Computed values

dititanium nitride (P4$_{2}$/mnm, no. 136), interstitial Ar atom (Ar$_\text{i}$), another low-energy site, Ar with 8 Ti and 4 N neighbors, 1.93 Å from the nearest ideal Ti lattice position | DFT (r2SCAN) (remark: not checked against measurements) | ΔE without ZPE vs. the lowest-energy r2SCAN site (Ar next to 6 Ti and 6 N) 0.03 eV
zirconium boride (P6/mmm, no. 191), interstitial O atom (O$_\text{i}$), competing low-energy geometry, O–B coordination number 1, d(O–nearest ideal B site) = 1.29 Å | PBEsol on rescaled r²SCAN geometries (remark: not checked against measurements) | relative energy E$_{rel}$ with respect to the site most favoured by r2SCAN (O with 2 neighbouring B, no zero-point correction) 0.08 eV